Task: estimate the r2SCAN+rVV10 result for Pbcn W2C(101) on R-3m TlBiS2(0001) (remark: this method failed a lab check: work of separation).
Answer: work of separation 1.95 J/m²

Task: estimate the r2SCAN+rVV10 result for AlB2-type YSi₂(112̄0)/RaF₂(111).
Answer: shortest distance across 2.19 Å and interface dipole 0.86 eV

Task: estimate the r2SCAN with HSE06 band edges result for ScGa3 on AlN(000-1) (remark: this method failed its lab check).
Answer: electron barrier 2.36 eV and hole barrier 3.25 eV

Q: What does HSE06 + spin-orbit coupling give for ZnSe0.0625Te0.9375/Zn0.625Mg0.375Se0.25Te0.75 on ZnSe0.0625Te0.9375(110)?
A: The electron barrier from the first layer into the second is -0.131 eV, the hole barrier from the first layer into the second is 0.350 eV, the computed first layer's gap is 1.922 eV and the computed second layer's gap is 2.141 eV.

Task: estimate the r2SCAN+rVV10 with dielectric-dependent hybrid r2SCAN band edges result for cubic GaN(100) covered by BP(100), coincidence cell 2.
Answer: valence offset (film less substrate) 2.30 eV

Task: estimate the r2SCAN with HSE06 band edges result for GaN(101̄0) covered by YIr₂ (remark: this method failed its lab check).
Answer: electron barrier 1.55 eV and hole barrier 1.60 eV

Task: estimate the r2SCAN+rVV10 result for In(110)/SrTe(100) (remark: this method failed a lab check: work of separation).
Answer: work of separation 0.45 J/m²

Task: estimate the r2SCAN+rVV10 result for P63/mmc Pr(0001) on P63mc CdSe(11-20).
Answer: shortest distance across 2.87 Å and interface dipole -1.05 eV

Q: What does r2SCAN+rVV10 with HSE06 band edges give for ZnGa₂O₄(100) covered by BaMoO₃(100) (remark: this method failed a lab check: a barrier's change between two metals on one substrate)?
A: The electron barrier is 1.12 eV and the hole barrier is 3.30 eV.

Q: What does r2SCAN+rVV10 with HSE06 band edges give for AlInAs₂(112) [zincblende (110)] covered by AlInP₂(112) [zincblende (110)], coincidence cell 2 (remark: not checked against measurements)?
A: The valence offset (film less substrate) is -0.57 eV and the conduction offset (film less substrate) is 0.22 eV.

Task: estimate the r²SCAN result for Cl interstitial at the MoSi₂/Si interface with MoSi₂(110) ∥ Si(001) (1.12×10¹⁴ cm⁻²) (remark: another sort of site lies lower; an idealized interface; this method failed its lab check).
Answer: energy relative to the main interface site (as an interstitial, in the interior of Si) 2.37 eV, energy relative to the main interface site (as an interstitial, in the interface) 0.00 eV, energy relative to the main interface site (in place of Si, in the interface) -0.36 eV, energy relative to the main interface site (as an interstitial, in the interior of MoSi2) 7.89 eV and energy relative to the main interface site (in place of Si, in the interior of MoSi2) 3.74 eV

Task: estimate the r2SCAN+rVV10 result for rhombohedral LaAlO₃(0001)/hexagonal MoS₂(0001).
Answer: work of separation 0.37 J/m², shortest distance across 2.94 Å and interface dipole -0.11 eV